## CaMgS2O8 (space group P-3m1, #164), Cu dopant on a Mg site, 1 out of 6
r2SCAN results
substitutional energy: 6.2 eV

## intermetallic Ba2SrAu (space group P4/mmm, #123), Cs dopant on a Ba site, 1 out of 16
r2SCAN results
substitutional energy: 0.8 eV

## scheelite lutetium orthovanadate, K dopant on a Lu site, 1 out of 8
HSE06 results
remark: doubtful: the cell isn't fully relaxed
substitutional energy: 11.1 eV

## scandium gallium aluminum nitride (Sc4GaAl2N7) (space group Cm, #8), Ti dopant on a Sc site (site 3 of 4), 1 out of 12
PET-MAD-S 1.6 (machine-learned potential) results
substitutional energy: 0.3 eV

## tetragonal Ba2CaReO6, Tc dopant on a Re site, 1 out of 4
HSE06 results
remark: doubtful: it includes the strain energy of another functional's geometry
substitutional energy: 0.9 eV

## VMoPtNi (space group Pmmm), Nb substituting for V, 1 in 8
mBEEF results
remark: doubtful: it includes the strain energy of another functional's geometry
substitutional energy: 0.1 eV

## L12 TiPt3 (space group Pm-3m, #221), Ge dopant on a Pt site, 1 out of 24
PET-MAD-S 1.6 (machine-learned potential) results
substitutional energy: 1.3 eV

## LaAsO4 (space group I41/a), P substituting for As, 1 in 10
PBEsol results
substitutional energy: -3.6 eV

## Mg6Pd2Cu (space group P-3m1), Fe substituting for Cu, 1 in 4
PET-OMat-S (machine-learned potential) results
substitutional energy: 1.2 eV

## Cu2HgSnS2Te2 (space group Fmm2, #42), Ag dopant on a Hg site, 1 out of 4
r²SCAN+SOC results
remark: doubtful: it includes the strain energy of another functional's geometry
substitutional energy: 0.0 eV

## rutile VO2 (space group P42/mnm), Se substituting for O, 1 in 16
PBEsol results
remark: doubtful
substitutional energy: 4.9 eV

## gallium(II) sulfide (space group R-3m, #166), Hf dopant on a Ga site, 1 out of 14
rVV10 results
substitutional energy: 0.4 eV